HSE06 hybrid DFT gives arsenic at an interstitial site (As_{i}) in C (carbon) (space group Fd-3m) (defect charge +1, spin magnetic moment 2 μ_B) (remark: from a small supercell, whose images affect the defect strongly) a nearest-neighbor As–C distance of 1.71 angstrom, an As–C stretching force constant for the nearest C atom of 35.2 eV/Å², an interatomic distance r(As–C) to the 2nd through 3rd closest C atoms of 1.75 angstrom, a radial force constant k_r between As and each of the 2nd to 3rd closest neighbouring C atoms of 32.2 eV/Å², a distance between As and its 4th closest C neighbour of 1.76 angstrom and a bond-stretching force constant k between As and its 4th closest C atom of 29.4 eV/Å².